Computed values

With r2SCAN+rVV10, we obtain for a short-circuited W(110)/Hf0.5Zr0.5O2(001)/W(110) capacitor with a polar Pca2_1 film (8 cation planes thick, ordered alloy, bcc W strained to fit the film, abrupt single-domain model, polarization counted from cubic fluorite, polarized from bottom to top, with one added H atom in the top electrode, one per 79 Å², neutral cell, planes counted from the interface that the polarization points away from) (remark: not checked against measurements) an out-of-plane polar off-centering of cations relative to anions in cation plane 2 of 0.29 Å, an out-of-plane polar off-centering of cations relative to anions in cation plane 3 of 0.31 Å, an out-of-plane polar off-centering of cations relative to anions in cation plane 4 of 0.31 Å, an out-of-plane polar off-centering of cations relative to anions in cation plane 5 of 0.31 Å, an out-of-plane polar off-centering of cations relative to anions in cation plane 6 of 0.32 Å and an out-of-plane polar off-centering of cations relative to anions in cation plane 7 of 0.32 Å.